At the HSE06 level, InGa₇Se₁₁ (space group No. 1) (temperature: 300) shows a lattice thermal conductivity in its best direction at 300 K by the Boltzmann equation in HSE06 of 1.01 W/(m K), a mean lattice thermal conductivity with one isotope of each element at 300 K by the Boltzmann equation in HSE06 of 0.92 W/(m K), a share of the heat-carrying phonons' scattering that is by four-phonon collisions at 300 K by the Boltzmann equation in HSE06 of 18.0 %, a free path beyond which half of the heat is carried at 300 K by the Boltzmann equation in HSE06 of 54.5 nm, a lattice thermal conductivity along a at 300 K by the Boltzmann equation in HSE06 of 0.95 W/(m K) and a lattice thermal conductivity along b at 300 K by the Boltzmann equation in HSE06 of 0.86 W/(m K).
At the HSE06 level, GdAl(BO₃)₂ (space group No. 72) (temperature: 300) (remark: without scattering by spins) shows a lattice thermal conductivity in its best direction at 300 K by the Boltzmann equation in HSE06 of 5.34 W/(m K), a mean lattice thermal conductivity with one isotope of each element at 300 K by the Boltzmann equation in HSE06 of 4.93 W/(m K), a lattice thermal conductivity along a at 300 K by the Boltzmann equation in HSE06 of 5.26 W/(m K), a lattice thermal conductivity along b at 300 K by the Boltzmann equation in HSE06 of 3.99 W/(m K) and a lattice thermal conductivity along c at 300 K by the Boltzmann equation in HSE06 of 5.34 W/(m K).
In the lab, ZnGa2O4 (Fd-3m) shows a thermal conductivity of 22.1 W/(m K) (spinel, single crystal, 298 K). According to HSE06, spinel ZnGa₂O₄ (temperature: 300) has a lattice thermal conductivity in its best direction at 300 K by the Boltzmann equation in HSE06 of 23.33 W/(m K), a mean lattice thermal conductivity with one isotope of each element at 300 K by the Boltzmann equation in HSE06 of 23.70 W/(m K), a share of the heat-carrying phonons' scattering that is by four-phonon collisions at 300 K by the Boltzmann equation in HSE06 of 4.2 %, a free path beyond which half of the heat is carried at 300 K by the Boltzmann equation in HSE06 of 182.2 nm, a lattice thermal conductivity along a at 300 K by the Boltzmann equation in HSE06 of 23.33 W/(m K) and a lattice thermal conductivity along b at 300 K by the Boltzmann equation in HSE06 of 23.33 W/(m K).
At the HSE06 level, MgCoCr₄O₈ (space group No. 216) (temperature: 300) (remark: without scattering by spins) shows a lattice thermal conductivity in its best direction at 300 K by the Boltzmann equation in HSE06 of 50.35 W/(m K), a mean lattice thermal conductivity with one isotope of each element at 300 K by the Boltzmann equation in HSE06 of 51.00 W/(m K), a lattice thermal conductivity along a at 300 K by the Boltzmann equation in HSE06 of 50.35 W/(m K), a lattice thermal conductivity along b at 300 K by the Boltzmann equation in HSE06 of 50.35 W/(m K) and a lattice thermal conductivity along c at 300 K by the Boltzmann equation in HSE06 of 50.35 W/(m K).
According to HSE06, CdIr2Se4 (space group P-3m1) has a lattice thermal conductivity in its best direction at 300 K by the Boltzmann equation in HSE06 of 1.86 W/(m K) and a share of the lattice thermal conductivity in HSE06 at 300 K that is left in grains of 50 nm of 78 %.
According to HSE06, NaGa₃SnP₄ (space group No. 156) (temperature: 300) has a lattice thermal conductivity in its best direction at 300 K by the Boltzmann equation in HSE06 of 11.24 W/(m K), a mean lattice thermal conductivity with one isotope of each element at 300 K by the Boltzmann equation in HSE06 of 8.31 W/(m K), a share of the heat-carrying phonons' scattering that is by four-phonon collisions at 300 K by the Boltzmann equation in HSE06 of 17.4 %, a free path beyond which half of the heat is carried at 300 K by the Boltzmann equation in HSE06 of 42.7 nm, a lattice thermal conductivity along a at 300 K by the Boltzmann equation in HSE06 of 11.24 W/(m K) and a lattice thermal conductivity along b at 300 K by the Boltzmann equation in HSE06 of 11.24 W/(m K).
According to HSE06, Ga₃AlN₄ (space group No. 186) (temperature: 300) has a lattice thermal conductivity in its best direction at 300 K by the Boltzmann equation in HSE06 of 143.62 W/(m K), a mean lattice thermal conductivity with one isotope of each element at 300 K by the Boltzmann equation in HSE06 of 150.82 W/(m K), a share of the heat-carrying phonons' scattering that is by four-phonon collisions at 300 K by the Boltzmann equation in HSE06 of 2.8 %, a free path beyond which half of the heat is carried at 300 K by the Boltzmann equation in HSE06 of 678.1 nm, a lattice thermal conductivity along a at 300 K by the Boltzmann equation in HSE06 of 139.22 W/(m K) and a lattice thermal conductivity along b at 300 K by the Boltzmann equation in HSE06 of 139.22 W/(m K).
At the HSE06 level, HoCo3O6 (space group C2/m) (temperature: 300) shows a lattice thermal conductivity in its best direction at 300 K by the Boltzmann equation in HSE06 of 45.66 W/(m K), a mean lattice thermal conductivity with one isotope of each element at 300 K by the Boltzmann equation in HSE06 of 31.98 W/(m K), a share of the heat-carrying phonons' scattering that is by four-phonon collisions at 300 K by the Boltzmann equation in HSE06 of 3.3 %, a free path beyond which half of the heat is carried at 300 K by the Boltzmann equation in HSE06 of 36.2 nm, a lattice thermal conductivity along a at 300 K by the Boltzmann equation in HSE06 of 45.65 W/(m K) and a lattice thermal conductivity along b at 300 K by the Boltzmann equation in HSE06 of 36.64 W/(m K).
According to HSE06, PdF2-type CoF₂ (temperature: 300) (remark: without scattering by spins) has a lattice thermal conductivity in its best direction at 300 K by the Boltzmann equation in HSE06 of 5.24 W/(m K), a mean lattice thermal conductivity with one isotope of each element at 300 K by the Boltzmann equation in HSE06 of 5.24 W/(m K), a lattice thermal conductivity along a at 300 K by the Boltzmann equation in HSE06 of 5.24 W/(m K), a lattice thermal conductivity along b at 300 K by the Boltzmann equation in HSE06 of 5.24 W/(m K) and a lattice thermal conductivity along c at 300 K by the Boltzmann equation in HSE06 of 5.24 W/(m K).
According to HSE06, Os2TaAl (space group Fm-3m) (temperature: 300) has a lattice thermal conductivity in its best direction at 300 K by the Boltzmann equation in HSE06 of 48.36 W/(m K), a mean lattice thermal conductivity with one isotope of each element at 300 K by the Boltzmann equation in HSE06 of 49.61 W/(m K), a share of the heat-carrying phonons' scattering that is by four-phonon collisions at 300 K by the Boltzmann equation in HSE06 of 4.3 %, a free path beyond which half of the heat is carried at 300 K by the Boltzmann equation in HSE06 of 130.2 nm, a lattice thermal conductivity along a at 300 K by the Boltzmann equation in HSE06 of 48.36 W/(m K) and a lattice thermal conductivity along b at 300 K by the Boltzmann equation in HSE06 of 48.36 W/(m K).
According to HSE06, Ca₂V₂O₇ (space group No. 14) (temperature: 300) has a lattice thermal conductivity in its best direction at 300 K by the Boltzmann equation in HSE06 of 2.27 W/(m K), a mean lattice thermal conductivity with one isotope of each element at 300 K by the Boltzmann equation in HSE06 of 1.96 W/(m K), a share of the heat-carrying phonons' scattering that is by four-phonon collisions at 300 K by the Boltzmann equation in HSE06 of 15.8 %, a free path beyond which half of the heat is carried at 300 K by the Boltzmann equation in HSE06 of 19.6 nm, a lattice thermal conductivity along a at 300 K by the Boltzmann equation in HSE06 of 2.22 W/(m K) and a lattice thermal conductivity along b at 300 K by the Boltzmann equation in HSE06 of 1.67 W/(m K).
According to HSE06, MgCo₂V₂O₈ (space group No. 12) (temperature: 300) (remark: without scattering by spins) has a lattice thermal conductivity in its best direction at 300 K by the Boltzmann equation in HSE06 of 6.38 W/(m K), a mean lattice thermal conductivity with one isotope of each element at 300 K by the Boltzmann equation in HSE06 of 5.71 W/(m K), a lattice thermal conductivity along a at 300 K by the Boltzmann equation in HSE06 of 5.73 W/(m K), a lattice thermal conductivity along b at 300 K by the Boltzmann equation in HSE06 of 5.00 W/(m K) and a lattice thermal conductivity along c at 300 K by the Boltzmann equation in HSE06 of 6.25 W/(m K).
At the HSE06 level, ilmenite-type MgMnO₃ (temperature: 300, grain: 20) (remark: without scattering by spins) shows a lattice thermal conductivity in its best direction at 300 K by the Boltzmann equation in HSE06 of 22.96 W/(m K), a mean lattice thermal conductivity with one isotope of each element at 300 K by the Boltzmann equation in HSE06 of 21.12 W/(m K), a lattice thermal conductivity along a at 300 K by the Boltzmann equation in HSE06 of 22.96 W/(m K), a lattice thermal conductivity along b at 300 K by the Boltzmann equation in HSE06 of 22.96 W/(m K) and a lattice thermal conductivity along c at 300 K by the Boltzmann equation in HSE06 of 16.63 W/(m K).
According to HSE06, Cs₃AlO₃ (space group No. 14) (temperature: 300) has a lattice thermal conductivity in its best direction at 300 K by the Boltzmann equation in HSE06 of 0.65 W/(m K), a mean lattice thermal conductivity with one isotope of each element at 300 K by the Boltzmann equation in HSE06 of 0.49 W/(m K), a share of the heat-carrying phonons' scattering that is by four-phonon collisions at 300 K by the Boltzmann equation in HSE06 of 17.9 %, a free path beyond which half of the heat is carried at 300 K by the Boltzmann equation in HSE06 of 4.1 nm, a lattice thermal conductivity along a at 300 K by the Boltzmann equation in HSE06 of 0.54 W/(m K) and a lattice thermal conductivity along b at 300 K by the Boltzmann equation in HSE06 of 0.36 W/(m K).
According to HSE06, AlWO₄ (space group No. 12) (temperature: 300) has a lattice thermal conductivity in its best direction at 300 K by the Boltzmann equation in HSE06 of 44.79 W/(m K), a mean lattice thermal conductivity with one isotope of each element at 300 K by the Boltzmann equation in HSE06 of 32.15 W/(m K), a share of the heat-carrying phonons' scattering that is by four-phonon collisions at 300 K by the Boltzmann equation in HSE06 of 3.0 %, a free path beyond which half of the heat is carried at 300 K by the Boltzmann equation in HSE06 of 69.6 nm, a lattice thermal conductivity along a at 300 K by the Boltzmann equation in HSE06 of 24.29 W/(m K) and a lattice thermal conductivity along b at 300 K by the Boltzmann equation in HSE06 of 44.79 W/(m K).
According to HSE06, SnW₂O₈ (space group No. 13) has a lattice thermal conductivity in its best direction at 300 K by the Boltzmann equation in HSE06 of 10.68 W/(m K).